Calculated properties

MnBa2S4 (space group No. 139); r²SCAN+rVV10; compression modulus 55 GPa
SnBiAgSe4 (space group No. 74); r²SCAN+rVV10; compression modulus 56 GPa